Si: the Si(001) surface with 1 Si and 4 H added, structure 49338b was studied in PBEsol, where its energy from the start equals 0.48 eV.

HfO2: monoclinic HfO2 with 1 O and 4 H added, in charge state +2, structure 0f581f was studied in r2SCAN meta-GGA, where its energy from the start equals -0.62 eV.